Within mBEEF, Ti₂CF₂ MXene is found to have a calculated energy band gap of 0.00 eV. Fe₂AlGe [Fm-3m, cubic] was studied in TM, where its electronic DOS in a window of about ±0.4 eV centered on the Fermi energy equals 0.851 states/eV per atom, its spin polarisation near the Fermi level equals -13.10 % and its largest local magnetic moment (spin contribution) equals 0.096 Bohr magnetons.